RPBE//r2SCAN+rVV10 predicts that the reaction Al(CH3COO)2* + F* + CH3COOH(g) → Al(CH3COO)3* + HF(g) at a top Al atom (originally bonded to 6 F) on six-coordinate site of α-AlF<sub>3</sub>(01-12) (cell area 1.92 nm²) (remark: not checked against measurements; a state may be metastable) has a ligand-uptake reaction energy of 1.07 eV.

RPBE//r2SCAN+rVV10 gives the reaction LaCl3* + NH3(g) → LaCl3(NH3)* at a top La atom (originally bonded to 6 O) on bare h-La<sub>2</sub>O<sub>3</sub>(0001) slab (cell area 1.20 nm²) (remark: not checked against measurements; a state may be metastable; the last uptake includes an O atom's return to its site) a ligand-uptake reaction energy of -0.20 eV.